crystal & symmetry & system & observed & method & remark & result \\
\hline
CuTh₂CaAs₃Te & C2, No. 5 & - & - & DFT-HSE06 & - & theoretical band gap 1.04 eV \\
Na7Ca2Pd & Cmcm & - & - & DFT-r2SCAN & - & bulk modulus 11 GPa \\
Sn₂InY(110) & P4/mmm, No. 123 & - & - & DFT-PBEsol & - & work function 4.03 eV \\
Sn₂Li₅ & R3̄m, No. 166 & - & formation enthalpy = -282 kJ/mol (δ) & DFT-r2SCAN & - & formation energy -0.44 eV/atom \\
Sn₃MgTe₄ & R3m, No. 160 & - & - & r2SCAN+rVV10 & - & volume 33.0 Å³/atom \\
AgCdZn2 & Cmcm & - & - & DFT-r2SCAN & - & bulk modulus 88 GPa \\
ordered Cs₃In₀.₅Ga₀.₅Sb₂ & P2₁/m, No. 11 & - & - & DFT-r2SCAN & - & shear modulus 4 GPa; Young's modulus 11 GPa \\
Be₃MgSiN₄ & P4₂/m, No. 84 & - & - & DFT-HSE06 & - & theoretical band gap 5.47 eV \\
iron palladium(103) & P4/mmm, No. 123 & - & - & DFT-r2SCAN & perhaps lowered by a distortion & surface energy 1.83 J/m2 \\
copper(I) vanadate & Cm, No. 8 & temperature: 300 & - & Boltzmann equation in r2SCAN+U & - & mean width of the phonons, as a share of their frequency, at 300 K by the Boltzmann equation in r2SCAN+U 14.6 % \\
AcKS₂ & R3̄m, No. 166 & - & - & r2SCAN+rVV10 & - & net magnetic moment 0.00 μB/atom \\
GaS₂ & R3m, No. 160 & wavelength: 633, thickness: 10 & - & r2SCAN, from the optical spectrum & - & plasma energy of the free electrons 2.59 eV \\
Mo₂VLa₂TlO₁₂ & P1̄, No. 2 & - & - & DFT-r2SCAN & - & net magnetic moment 0.00 μB/atom \\
Zn(OH)₂·H₂O & P1, No. 1 & - & - & DFT-r2SCAN & - & largest coupling of a longitudinal thickness vibration 13.6 %; largest longitudinal piezoelectric strain coefficient 11.7 pC/N; largest longitudinal piezoelectric stress coefficient 0.54 C/m²; largest transverse coefficient e31,f of a clamped film 0.27 C/m²; largest longitudinal piezoelectric voltage coefficient 255.2 mV m/N; largest harvesting figure e31,f²/ε 1.5 GPa \\
IrRh₃Sc₄(103) & I4/mmm, No. 139 & - & - & DFT-r2SCAN & - & surface energy 2.01 J/m2 \\
Tl2Ni2O7 & Imma & - & - & r2SCAN+U & - & volume 10.6 Å³/atom \\
Na2Co2GeO6 & C2/m & - & - & DFT-HSE06 & - & theoretical band gap 4.76 eV \\
IrPtSb3 & R-3 & - & - & Meep, on r2SCAN & - & contrast of the mask's dense lines 93.9 %; mask's difference in best focus between two pitches 9.1 nm \\
MgAs₂Te₂Se₂ & R3̄m, No. 166 & - & - & r2SCAN's bands fitted to HSE06's (with spin-orbit coupling) & - & band gap of the bands used, in HSE06 with spin-orbit coupling 0.64 eV \\
SnHfO₄(010) & P2/c, No. 13 & - & - & DFT-r2SCAN & - & surface energy 1.47 J/m2 \\
ordered Sr₂AgHg₀.₅Cd₁.₅V₃O₁₂ & C2/c, No. 15 & - & - & Boltzmann equation in r2SCAN & - & share of the lattice thermal conductivity that is tunnelling between modes in r2SCAN at 300 K 63 %; ratio of the best direction's lattice thermal conductivity to the worst's at 300 K by the Boltzmann equation in r2SCAN 1.21; lattice thermal conductivity in its worst direction at 300 K by the Boltzmann equation in r2SCAN 0.91 W/(m K); mean width of the phonons, as a share of their frequency, in r2SCAN at 300 K 5.3 %; mean lattice thermal conductivity at 300 K by the Boltzmann equation in r2SCAN 1.02 W/(m K) \\
Sr₅As₂O₂ & Ima2, No. 46 & - & - & r2SCANh & - & formation energy -2.07 eV/atom \\
Sr3Ir2O8 & P-6 & - & - & DFT-r2SCAN & - & bulk modulus 108 GPa \\
MgHgSi2As4 & I-4 & (102) surface & - & DFT-r2SCAN & - & surface energy 0.66 J/m2 \\
Sc₂LuSe₆ & P3̄m1, No. 164 & - & - & r2SCAN+rVV10 & - & volume 25.9 Å³/atom \\
L12 Ir₃Ta & Pm3̄m, No. 221 & spin-orbit: if heavy & - & the Boltzmann equation for a metal (on r2SCAN's electron-phonon coupling, with PBEsol's spin-orbit correction) & - & phonon-limited resistivity at 300 K 9.58 μΩ cm; phonon-limited resistivity at 300 K along the best direction in r2SCAN, with any correction for spin-orbit coupling 9.58 μΩ cm; ratio of the highest to the lowest resistivity by direction in r2SCAN, with any correction for spin-orbit coupling 1.00; mean free path of electrons at 300 K in r2SCAN, with any correction for spin-orbit coupling 16.8 nm; Drude lifetime of the electrons at 300 K in r2SCAN, with any correction for spin-orbit coupling 19.9 fs; resistivity at 300 K of a square wire 8 nm wide in r2SCAN, with any correction for spin-orbit coupling 28.0 μΩ cm \\
NiBeO₂ & Fdd2, No. 43 & - & - & r2SCAN+U & - & density 4.75 g/cm³; energy above competing phases 175 meV/atom \\
Al₂LuLaBa₂O₈ & P2₁, No. 4 & - & - & DFT-r2SCAN & - & volume 14.2 Å³/atom \\
Mg₂Y & Fd3̄m, No. 227 & - & - & DFT-r2SCAN & - & net magnetic moment 0.00 μB/atom \\
C20H56Br & C2 & wavelength: 633, thickness: 10 & - & r2SCAN, from the optical spectrum & - & plasma energy of the free electrons 1.72 eV \\
platinum(II) sulfide & P4₂/m, No. 84 & - & - & DFT-r2SCAN & - & bulk modulus 159 GPa \\
Al₃CuSe & R3̄m, No. 166 & - & - & DFT-PBEsol & - & density 3.91 g/cm³; energy above competing phases 108 meV/atom; states at Fermi level 0.24 per eV per atom \\